Compound, Symmetry, Case, Theory, Remark, Result
alpha-Al₂O₃, -, "yttrium-fluorine pair (Y_Al–F_O), charge +1, atom: Y with 8 O at 2.03 to 3.06 Å and 1 F at 2.39 Å, part of the defect", r2SCAN ΔSCF, "such values missed their lab check, which had only other elements", Y 3d core-level shift with respect to Y_Al in the 0 charge state 0.72 eV; Y 3d initial-state CLS vs. Y_Al (q = 0) 0.73 eV; final-state contribution to the Y 3d core-level shift relative to Y on the Al site in charge state 0 -0.01 eV
cubic Y₂O₃, -, "silicon-fluorine pair (Si_Y–F_O), charge -2, on the Y site with 6 O at 2.25 to 2.33 Å, atom: Y with 1 F at 2.19 Å and 5 O at 2.19 to 2.41 Å, 2.2 Å from the defect", HSE06 ΔSCF on r2SCAN geometries, "such values missed their lab check, which had only other elements", yttrium 3d core-electron binding energy minus its value at the same site in the defect-free lattice -0.62 eV; Y 3d core-level binding energy shift relative to the average over Y sites in the perfect crystal -0.54 eV
α-SnO, P4/nmm, "Na on Sn's site next to Y on Sn's site, charge 0, atom: Y with 4 O at 2.16 to 2.24 Å, part of the defect", HSE06 ΔSCF on r2SCAN geometries, "such values missed their lab check, which had only other elements", Y 3d core-level shift with respect to Y_Sn in the +1 charge state -0.37 eV
monoclinic HfO₂, #14, "zirconium-yttrium pair (Zr_Hf–Y_Hf), charge -1, atom: Y with 7 O at 2.17 to 2.35 Å, part of the defect", HSE06 ΔSCF on r2SCAN geometries, "such values missed their lab check, which had only other elements", Y 3d core-level shift with respect to Y_Hf in the -1 charge state 0.03 eV